crystal	symmetry	functional	result
Cu-Ag compound Cu7Ag	No. 12	r2SCAN	absorptive part of the interband relative permittivity at 3 eV 6.5; absorptive part of the interband relative permittivity at 5 eV 6.5
Ni-Pt compound Ni3Pt	No. 123	r2SCAN	absorptive part of the interband relative permittivity at 3 eV 11; absorptive part of the interband relative permittivity at 5 eV 5.4
Bi2 O8 Sb1 Y1	No. 65	r2SCAN	absorptive part of the interband relative permittivity at 3 eV 3.7; absorptive part of the interband relative permittivity at 5 eV 2.7
Y-Zr-Cu compound YZrCu6	No. 25	r2SCAN	absorptive part of the interband relative permittivity at 0.5 eV 88; absorptive part of the interband relative permittivity at 0.75 eV 52; absorptive part of the interband relative permittivity at 1 eV 36; absorptive part of the interband relative permittivity at 1.25 eV 24; absorptive part of the interband relative permittivity at 1.5 eV 19; absorptive part of the interband relative permittivity at 2 eV 15
In3Se (indium selenide)	No. 65	r2SCAN+rVV10	absorptive part of the interband relative permittivity at 3 eV 18; absorptive part of the interband relative permittivity at 5 eV 4.4
N4 O2 Sr3 Ta2	No. 139	r2SCAN	absorptive part of the interband relative permittivity at 0.5 eV 0.12; absorptive part of the interband relative permittivity at 0.75 eV 0.09; absorptive part of the interband relative permittivity at 1 eV 0.09; absorptive part of the interband relative permittivity at 1.25 eV 0.70; absorptive part of the interband relative permittivity at 1.5 eV 3.6; absorptive part of the interband relative permittivity at 2 eV 2.5
LaMgPd4Sb2 (lanthanum magnesium palladium antimonide)	No. 166	r2SCAN	absorptive part of the interband relative permittivity at 3 eV 10; absorptive part of the interband relative permittivity at 5 eV 7.7
Ag-Zn-Ga compound Ag2Zn8Ga	No. 12	r2SCAN	absorptive part of the interband relative permittivity at 0.5 eV 125; absorptive part of the interband relative permittivity at 0.75 eV 67; absorptive part of the interband relative permittivity at 1 eV 48; absorptive part of the interband relative permittivity at 1.25 eV 35; absorptive part of the interband relative permittivity at 1.5 eV 27; absorptive part of the interband relative permittivity at 2 eV 17
Ca2Ga7Ge (calcium gallium germanide)	No. 115	r2SCAN	absorptive part of the interband relative permittivity at 0.5 eV 27; absorptive part of the interband relative permittivity at 0.75 eV 26; absorptive part of the interband relative permittivity at 1 eV 23; absorptive part of the interband relative permittivity at 1.25 eV 25; absorptive part of the interband relative permittivity at 1.5 eV 25; absorptive part of the interband relative permittivity at 2 eV 28
BaLaCl4	C2/c	r2SCAN+rVV10	absorptive part of the interband relative permittivity at 0.5 eV 1.0; absorptive part of the interband relative permittivity at 0.75 eV 0.65; absorptive part of the interband relative permittivity at 1 eV 0.47; absorptive part of the interband relative permittivity at 1.25 eV 0.46; absorptive part of the interband relative permittivity at 1.5 eV 0.59; absorptive part of the interband relative permittivity at 2 eV 2.7
B2 P1 Rh6	No. 12	r2SCAN	absorptive part of the interband relative permittivity at 0.5 eV 65; absorptive part of the interband relative permittivity at 0.75 eV 35; absorptive part of the interband relative permittivity at 1 eV 32; absorptive part of the interband relative permittivity at 1.25 eV 29; absorptive part of the interband relative permittivity at 1.5 eV 29; absorptive part of the interband relative permittivity at 2 eV 17
La-Mg-Au-Sn compound LaMgAu4Sn2	No. 166	r2SCAN	absorptive part of the interband relative permittivity at 0.5 eV 99; absorptive part of the interband relative permittivity at 0.75 eV 74; absorptive part of the interband relative permittivity at 1 eV 50; absorptive part of the interband relative permittivity at 1.25 eV 38; absorptive part of the interband relative permittivity at 1.5 eV 27; absorptive part of the interband relative permittivity at 2 eV 21
Fe2CrAl	P4/mmm	r2SCAN	absorptive part of the interband relative permittivity at 0.5 eV 39; absorptive part of the interband relative permittivity at 0.75 eV 54; absorptive part of the interband relative permittivity at 1 eV 46; absorptive part of the interband relative permittivity at 1.25 eV 33; absorptive part of the interband relative permittivity at 1.5 eV 24; absorptive part of the interband relative permittivity at 2 eV 26
Mg-Cu-In compound Mg2CuIn	No. 194	r2SCAN	absorptive part of the interband relative permittivity at 0.5 eV 17; absorptive part of the interband relative permittivity at 0.75 eV 14; absorptive part of the interband relative permittivity at 1 eV 20; absorptive part of the interband relative permittivity at 1.25 eV 39; absorptive part of the interband relative permittivity at 1.5 eV 42; absorptive part of the interband relative permittivity at 2 eV 43
Th-Co-Tl compound Th6CoTl2	No. 189	r2SCAN	absorptive part of the interband relative permittivity at 0.5 eV 123; absorptive part of the interband relative permittivity at 0.75 eV 77; absorptive part of the interband relative permittivity at 1 eV 54; absorptive part of the interband relative permittivity at 1.25 eV 50; absorptive part of the interband relative permittivity at 1.5 eV 42; absorptive part of the interband relative permittivity at 2 eV 27
Th	No. 225	r2SCAN	absorptive part of the interband relative permittivity at 0.5 eV 65; absorptive part of the interband relative permittivity at 0.75 eV 53; absorptive part of the interband relative permittivity at 1 eV 67; absorptive part of the interband relative permittivity at 1.25 eV 78; absorptive part of the interband relative permittivity at 1.5 eV 47; absorptive part of the interband relative permittivity at 2 eV 35
ordered SrPd2In1.5Ga0.5	No. 115	r2SCAN	absorptive part of the interband relative permittivity at 3 eV 5.1; absorptive part of the interband relative permittivity at 5 eV 4.6
YNi2Sn2	C2/m	r2SCAN	absorptive part of the interband relative permittivity at 0.5 eV 50; absorptive part of the interband relative permittivity at 0.75 eV 34; absorptive part of the interband relative permittivity at 1 eV 19; absorptive part of the interband relative permittivity at 1.25 eV 14; absorptive part of the interband relative permittivity at 1.5 eV 12; absorptive part of the interband relative permittivity at 2 eV 12
ordered Hf0.5Zr0.5Si	No. 26	r2SCAN	absorptive part of the interband relative permittivity at 3 eV 14; absorptive part of the interband relative permittivity at 5 eV 12
HoCoGe2 (holmium cobalt germanide)	No. 63	r2SCAN	absorptive part of the interband relative permittivity at 0.5 eV 41; absorptive part of the interband relative permittivity at 0.75 eV 28; absorptive part of the interband relative permittivity at 1 eV 20; absorptive part of the interband relative permittivity at 1.25 eV 16; absorptive part of the interband relative permittivity at 1.5 eV 16; absorptive part of the interband relative permittivity at 2 eV 11
Al1 Ir2 Mg2 Ni1 Zr3	No. 38	r2SCAN	absorptive part of the interband relative permittivity at 0.5 eV 106; absorptive part of the interband relative permittivity at 0.75 eV 51; absorptive part of the interband relative permittivity at 1 eV 32; absorptive part of the interband relative permittivity at 1.25 eV 29; absorptive part of the interband relative permittivity at 1.5 eV 27; absorptive part of the interband relative permittivity at 2 eV 22
Pd8PtSb2 (palladium platinum antimonide)	No. 71	r2SCAN	absorptive part of the interband relative permittivity at 0.5 eV 87; absorptive part of the interband relative permittivity at 0.75 eV 51; absorptive part of the interband relative permittivity at 1 eV 43; absorptive part of the interband relative permittivity at 1.25 eV 33; absorptive part of the interband relative permittivity at 1.5 eV 26; absorptive part of the interband relative permittivity at 2 eV 19
Zr-Nb-Tc compound ZrNbTc2	No. 123	r2SCAN	absorptive part of the interband relative permittivity at 0.5 eV 10; absorptive part of the interband relative permittivity at 0.75 eV 18; absorptive part of the interband relative permittivity at 1 eV 25; absorptive part of the interband relative permittivity at 1.25 eV 12; absorptive part of the interband relative permittivity at 1.5 eV 14; absorptive part of the interband relative permittivity at 2 eV 28
Ba-Au-Sn compound BaAu4Sn	No. 12	r2SCAN	absorptive part of the interband relative permittivity at 3 eV 8.3; absorptive part of the interband relative permittivity at 5 eV 5.2